Simulation summary

hydroxyl-terminated wurtzite ZnO(0001) with bridging OH at a surface density of 5.6 nm⁻², N atom (bonded to 2 C and Hf, and to Zn of the surface) of intact adsorbed HfCp(NMe2)3, coverage 0.92 per nm² by r2SCAN+rVV10 (remark: the slab has an unscreened polarization field; partly dissociated, with a bond stretched by over 18%; a bond of the surface opens) -> internuclear distance of the nitrogen-carbon bond 1.47 Å, internuclear distance of the nitrogen-hafnium bond 2.31 Å, r(N_ads–Zn_surf) 2.02 Å, z coordinate relative to the highest non-hydrogen atom of the slab without adsorbate 1.0 Å
pristine (-111) facet of m-HfO2, N atom (in C4H12HfN2; bonded to 2 C and Hf, and to Hf of the surface) of the adsorbed product of the step Hf(NMe2)3* → Hf(NMe2)2* + NMe2* (earlier: Hf(NMe2)4 dissociates at its bond to NMe2), coverage 0.76 per nm² by r2SCAN+rVV10 (remark: the product may have lower forms) -> internuclear distance of the nitrogen-carbon bond 1.48 Å, internuclear distance of the nitrogen-hafnium bond 2.13 Å, r(N_ads–Hf_surf) 2.34 Å, z coordinate relative to the highest non-hydrogen atom of the slab without adsorbate 1.2 Å
a-InGaZnO4 with OH coverage of 6.9 nm⁻², N atom (in C4H13HfN2O; bonded to 2 C and Hf) of the adsorbed product of the step O-Hf(NMe2)3* + H2O → O-Hf(NMe2)2(OH)* + HNMe2 (earlier: Hf(NMe2)4 binds at O-H and loses NMe2 as HNMe2), coverage 0.86 per nm² by r2SCAN+rVV10 (remark: one small patch, and a learned potential made the glass; the surface is metastable, as it has a lower form; the product may have lower forms) -> internuclear distance of the nitrogen-carbon bond 1.45 Å, internuclear distance of the nitrogen-hafnium bond 2.05 Å, z coordinate relative to the highest non-hydrogen atom of the slab without adsorbate 2.0 Å
clean Si0.5Ge0.5(100)-p(2×2) with buckled dimers, N atom (bonded to 2 C and Si, and to Si of the surface) of intact adsorbed SiMe2(NMe2)2, coverage 0.82 per nm² by r2SCAN+rVV10 (remark: one random arrangement of the alloy; at best metastable, as a reacted form is lower) -> internuclear distance of the nitrogen-carbon bond 1.50 Å, internuclear distance of the nitrogen-silicon bond 1.88 Å, r(N_ads–Si_surf) 1.97 Å, z coordinate relative to the highest non-hydrogen atom of the slab without adsorbate 1.4 Å
4H-SiC (space group P63mc), As on Si's site next to interstitial N, 4H polytype, charge +1, C1 symmetry by PBEsol at r2SCAN's lattice -> length of the defect's N-C bond 1.350 Å
bare amorphous Al2O3, N atom (bonded to 2 C and Si, and to Al of the surface) of intact adsorbed SiMe3(NMe2), coverage 0.90 per nm² by r2SCAN+rVV10 (remark: one small patch, and a learned potential made the glass; at best metastable, as a reacted form is lower) -> internuclear distance of the nitrogen-carbon bond 1.49 Å, internuclear distance of the nitrogen-silicon bond 1.83 Å, r(N_ads–Al_surf) 2.01 Å, z coordinate relative to the highest non-hydrogen atom of the slab without adsorbate 1.7 Å
bare β-Si3N4(0001), N atom (bonded to 2 C and W, and to Si of the surface; one of 2 alike) of intact adsorbed W(NtBu)2(NMe2)2, coverage 0.67 per nm² by r2SCAN+rVV10 (remark: the surface is metastable, as it has a lower form; partly dissociated, with a bond stretched by over 18%) -> internuclear distance of the nitrogen-carbon bond 1.48 Å, internuclear distance of the nitrogen-tungsten bond 2.41 Å, r(N_ads–Si_surf) 1.79 Å, z coordinate relative to the highest non-hydrogen atom of the slab without adsorbate 1.3 Å
bare Ge(100) slab with p(2×2) dimer buckling, N atom (bonded to 2 C and Sn, and to Ge of the surface; one of 2 alike) of intact adsorbed Sn(NMe2)4, coverage 0.78 per nm² by r2SCAN+rVV10 (remark: at best metastable, as a reacted form is lower) -> internuclear distance of the nitrogen-carbon bond 1.47 Å, internuclear distance of the nitrogen-tin bond 2.23 Å, r(N_ads–Ge_surf) 2.06 Å, z coordinate relative to the highest non-hydrogen atom of the slab without adsorbate 1.2 Å
clean (10-10)-oriented AlN surface, N atom (in C4H12N2Sn; bonded to 2 C and Sn, and to Al of the surface) of reacted Sn(NMe2)4 (split into C4H12N2Sn (on Al and N), C2H6N (on Al and N) and C2H6N (on Al)), coverage 0.59 per nm² by r2SCAN+rVV10 (remark: other products may be lower) -> internuclear distance of the nitrogen-carbon bond 1.47 Å, internuclear distance of the nitrogen-tin bond 2.48 Å, r(N_ads–Al_surf) 1.93 Å, z coordinate relative to the highest non-hydrogen atom of the slab without adsorbate 1.9 Å
Ir(111)-(2×2) with 0.25 ML of O in fcc sites, N atom (in C3H9AlN; bonded to 3 C and Al) of reacted AlH3(NMe3) (split into C3H11AlN (on Ir and O) and H (on Ir)), coverage 0.98 per nm² by r2SCAN+rVV10 (remark: other products may be lower) -> internuclear distance of the nitrogen-carbon bond 1.49 Å, internuclear distance of the nitrogen-aluminum bond 1.99 Å, z coordinate relative to the highest non-hydrogen atom of the slab without adsorbate 2.6 Å